Computed values

| Crystal | Space group | Case | Functional | Result |
|---|---|---|---|---|
| tetragonal LuCu2Si2 | I4/mmm | - | DFT-HSE06 | density of states within about 0.4 eV of the Fermi energy 0.173 states/eV per atom |
| Al | I4/mmm | Ru substituting for Al, 3.12% Ru | DFT-PBEsol | density of states within about 0.4 eV of the Fermi energy 0.387 states/eV per atom |
| cubic MgLaCuGa | F-43m | substitutional Ag on the Mg site, substituted fraction x = 1/8 | DFT-HSE06 | density of states within about 0.4 eV of the Fermi energy 0.340 states/eV per atom |
| tetragonal Ta2CrWN2 | P4mm | - | SCAN+rVV10 | density of states within about 0.4 eV of the Fermi energy 0.296 states/eV per atom; E_mix (ref. TaCrN and TaWN, both P4/nmm) -11.20 meV per atom |
| tetragonal MgY2AlN | P4/mmm | - | DFT-HSE06 | density of states within about 0.4 eV of the Fermi energy 0.134 states/eV per atom |
| trigonal Mo2V2S5Te3 | P3m1 | neutral missing Mo atom (next to 6 S), supercell of 36 atoms | DFT-r2SCAN | density of states within about 0.4 eV of the Fermi energy 0.383 states/eV per atom; spin polarization P close to the Fermi level 1.07 %; net magnetic moment of the simulation cell (spin only) 6.103 μ_B; largest atomic spin magnetic moment 1.149 μ_B |
| Y2PtNi3Si4 | P-4m2 | neutral Pt-on-Si antisite (site 1 of 3), 30-atom cell | r²SCAN+SOC | density of states within about 0.4 eV of the Fermi energy 0.522 states/eV per atom |
| tetragonal Ta2Se | P4/nmm | - | LAK | density of states within about 0.4 eV of the Fermi energy 0.543 states/eV per atom |
| NbMoS4 | - | two-dimensional crystal, at an in-plane biaxial strain of +4% | optB86b-vdW | density of states within about 0.4 eV of the Fermi energy 0.513 states/eV per atom |
| monoclinic AuAgSn4 | C2/m | substitutional As on the Sn site, substituted fraction x = 1/16 | MS-PBEl | density of states within about 0.4 eV of the Fermi energy 0.410 states/eV per atom |
| monoclinic Zr3GeSi | C2/m | neutral missing Zr atom (next to 2 Ge and 2 Si), supercell of 30 atoms | DFT-r2SCAN | density of states within about 0.4 eV of the Fermi energy 0.648 states/eV per atom |
| monoclinic Y8P3S4 | C2/m | neutral missing P atom (site 2 of 2), supercell of 30 atoms | DFT-r2SCAN | density of states within about 0.4 eV of the Fermi energy 0.402 states/eV per atom |
| tetragonal MnPdNiGa | I-4m2 | - | DFT (LDA) | density of states within about 0.4 eV of the Fermi energy 0.590 states/eV per atom; spin polarization P close to the Fermi level -24.06 %; largest atomic spin magnetic moment 3.372 μ_B |
| monoclinic PdCu4 | C2/m | - | HSE12 | density of states within about 0.4 eV of the Fermi energy 0.220 states/eV per atom |
| hexagonal SrRh6GeAs3 | P-6m2 | neutral Ge antisite on the As site, supercell of 33 atoms | DFT-HSE06 | density of states within about 0.4 eV of the Fermi energy 0.338 states/eV per atom |
| Fe2Co19Pd9 | P-62m | middle pair | BEEF-vdW | density of states within about 0.4 eV of the Fermi energy 1.002 states/eV per atom; spin polarization P close to the Fermi level -68.71 %; net magnetic moment of the simulation cell (spin only) 40.92 μ_B; largest atomic spin magnetic moment 2.945 μ_B |
| triclinic Ta2Ru5Al3 | P-1 | - | DFT-r2SCAN | density of states within about 0.4 eV of the Fermi energy 0.377 states/eV per atom |
| 1T-HfTe2 | P-3m1 | Cd substituting for Hf, 1 in 9 | optPBE-vdW | density of states within about 0.4 eV of the Fermi energy 0.316 states/eV per atom |
| monoclinic Rh5Pt7 | C2/m | substitutional Ir on the Pt site (next to 6 Pt and 6 Rh), substituted fraction x = 1/21 | OFR2 | density of states within about 0.4 eV of the Fermi energy 1.565 states/eV per atom |
| tetragonal Hf2Si | I4/mcm | - | MN15-L | density of states within about 0.4 eV of the Fermi energy 0.405 states/eV per atom |
| rhombohedral NaBa3IrO6 | R-3c | neutral missing Na atom, supercell of 44 atoms | DFT-r2SCAN | density of states within about 0.4 eV of the Fermi energy 0.318 states/eV per atom; spin polarization P close to the Fermi level -95.61 %; net magnetic moment of the simulation cell (spin only) 9 μ_B; largest atomic spin magnetic moment 1.130 μ_B |
| rhombohedral Sc4AuZnGa2 | R-3m | - | DFT-r2SCAN | density of states within about 0.4 eV of the Fermi energy 0.618 states/eV per atom |
| orthorhombic Fe4PtPd3 | Pmma | neutral missing Pd atom (site 3 of 3), supercell of 32 atoms | DFT-PBEsol | density of states within about 0.4 eV of the Fermi energy 0.832 states/eV per atom; spin polarization P close to the Fermi level -56.40 %; net magnetic moment of the simulation cell (spin only) 51.38 μ_B; largest atomic spin magnetic moment 2.965 μ_B |
| hexagonal Ti2Nb3CN4 | P-6m2 | neutral missing Ti atom, supercell of 40 atoms | SG4 | density of states within about 0.4 eV of the Fermi energy 0.363 states/eV per atom |